[DFT (LDA)] BaCaH2N2 (space group I41md) (remark: doubtful): hole mass (harmonic mean over directions) = 0.840 m_e
[r²SCAN+D4] In5P3Sb2 (space group I-4m2) (remark: doubtful: the gap is so narrow that the bands may be inverted): hole mass (harmonic mean over directions) = 0.073 m_e
[AK13] NaLi2Ac3Sb3H3 (space group R3): hole mass (harmonic mean over directions) = 0.704 m_e
[mTASK] LaAl2LuO6 (space group P3m1): hole mass (harmonic mean over directions) = 1.686 m_e
[DFT (LDA)] trigonal ordered In0.375Ga0.625P (space group P3m1): hole mass (harmonic mean over directions) = 0.233 m_e
[DFT (r2SCAN)] Mg3Zn2S2SeTe2 (space group Cm) (remark: doubtful): hole mass (harmonic mean over directions) = 0.649 m_e
[DFT (LDA)] monoclinic ordered NaScSe0.5Te1.5 (space group C2): hole mass (harmonic mean over directions) = 0.807 m_e
[DFT-PBEsol] tetragonal AlNaO4Si (space group I-4) (remark: doubtful): hole mass (harmonic mean over directions) = 5.555 m_e
[DFT-PBEsol] Li4AgBr5 (space group R3m): hole mass (harmonic mean over directions) = 1.113 m_e, shear modulus (Hill average) = 5.41 GPa, Young's modulus (Hill average) = 14.99 GPa, elastic constant C11 = 30.01 GPa, elastic constant C12 = 17.84 GPa
[DFT-PBEsol] trigonal MgSeTe2Zn2 (space group P3m1): hole mass (harmonic mean over directions) = 0.244 m_e, shear modulus (Hill average) = 19.09 GPa, Young's modulus (Hill average) = 50.59 GPa, elastic constant C11 = 77.00 GPa, elastic constant C12 = 33.69 GPa
[DFT (LDA)] monoclinic BiO4Sc (space group P2/c) (remark: doubtful): hole mass (harmonic mean over directions) = 2.152 m_e
[DFT (r2SCAN)] Ca2PdO4 (space group Cmmm) (remark: doubtful): hole mass (harmonic mean over directions) = 1.636 m_e